[DFT (r2SCAN)] Hf2TiN2 (201) surface (space group C2/m): work function = 2.80 eV
[r2SCAN+rVV10] Ni4GaGe (130) surface (space group Pmc21), nonmagnetic calculation: work function = 4.98 eV